Calculated properties

PW91 gives a two-dimensional (2D) nanosheet of PtPdSe2S2 (uniaxially strained by +1.5% along a shortest lattice vector, transverse dimensions unchanged) an energy relative to the unstrained cell of 1.890 meV/atom and a uniaxial stress, positive in tension of 0.736 N/m.